Task: estimate the DFT-r2SCAN result for Na2MgZnF6 in P21/c, no. 14.
Answer: zz component of the Na electric-field-gradient tensor in its principal axis system -0.62 ×10²¹ V/m², EFG asymmetry parameter η at the Na site 0.38, Na quadrupolar coupling constant C_Q (absolute value) 1.56 MHz, maximum sodium nuclear quadrupole resonance (NQR) frequency 0.798 MHz, zz component of the Mg electric-field-gradient tensor in its principal axis system 0.13 ×10²¹ V/m² and EFG asymmetry parameter η at the Mg site 0.90

Q: What does DFT-r2SCAN give for Hf3PtN in Cmcm, no. 63?
A: The zz component of the N electric-field-gradient tensor in its principal axis system is 0.57 ×10²¹ V/m², the EFG asymmetry parameter η at the N site is 0.78, the N quadrupolar coupling constant C_Q (absolute value) is 0.284 MHz and the maximum nitrogen nuclear quadrupole resonance (NQR) frequency is 0.268 MHz.

Task: estimate the r2SCAN+rVV10 result for Ba2GeSbSe5 in Cmc21.
Answer: zz component of the Ge electric-field-gradient tensor in its principal axis system -6.04 ×10²¹ V/m², EFG asymmetry parameter η at the Ge site 0.66, Ge quadrupolar coupling constant C_Q (absolute value) 28.6 MHz, maximum germanium nuclear quadrupole resonance (NQR) frequency 4.60 MHz, zz component of the Sb electric-field-gradient tensor in its principal axis system -16.0 ×10²¹ V/m² and EFG asymmetry parameter η at the Sb site 0.31

Q: What does DFT-r2SCAN give for PtAgAu in C2/m, no. 12?
A: The zz component of the Ag electric-field-gradient tensor in its principal axis system is 2.80 ×10²¹ V/m² and the EFG asymmetry parameter η at the Ag site is 0.33.

Task: estimate the r2SCAN+rVV10 result for Ba8RhAs3Br4 in R-3m, no. 166.
Answer: zz component of the Rh electric-field-gradient tensor in its principal axis system -0.139 ×10²¹ V/m², EFG asymmetry parameter η at the Rh site 0.00, zz component of the As electric-field-gradient tensor in its principal axis system 3.64 ×10²¹ V/m², EFG asymmetry parameter η at the As site 0.18, As quadrupolar coupling constant C_Q (absolute value) 27.4 MHz and maximum arsenic nuclear quadrupole resonance (NQR) frequency 13.8 MHz

Task: estimate the DFT-r2SCAN result for TiPdZn in I4mm, no. 107.
Answer: zz component of the Ti electric-field-gradient tensor in its principal axis system 1.26 ×10²¹ V/m², EFG asymmetry parameter η at the Ti site 0.00, Ti quadrupolar coupling constant C_Q (absolute value) 7.55 MHz, maximum titanium nuclear quadrupole resonance (NQR) frequency 1.62 MHz, zz component of the Pd electric-field-gradient tensor in its principal axis system -0.55 ×10²¹ V/m² and EFG asymmetry parameter η at the Pd site 0.00

Q: What does DFT-r2SCAN give for CaPdSi3 in I4mm, no. 107?
A: The zz component of the Ca electric-field-gradient tensor in its principal axis system is 1.28 ×10²¹ V/m², the EFG asymmetry parameter η at the Ca site is 0.00, the Ca quadrupolar coupling constant C_Q (absolute value) is 1.26 MHz, the maximum calcium nuclear quadrupole resonance (NQR) frequency is 0.271 MHz, the zz component of the Pd electric-field-gradient tensor in its principal axis system is -3.99 ×10²¹ V/m² and the EFG asymmetry parameter η at the Pd site is 0.00.

Q: What does r2SCAN+rVV10 give for TlBiSiS4 in P21/c?
A: The zz component of the Tl electric-field-gradient tensor in its principal axis system is 6.65 ×10²¹ V/m², the EFG asymmetry parameter η at the Tl site is 0.29, the zz component of the Bi electric-field-gradient tensor in its principal axis system is 9.58 ×10²¹ V/m², the EFG asymmetry parameter η at the Bi site is 0.96, the Bi quadrupolar coupling constant C_Q (absolute value) is 97.7 MHz and the maximum bismuth nuclear quadrupole resonance (NQR) frequency is 15.0 MHz.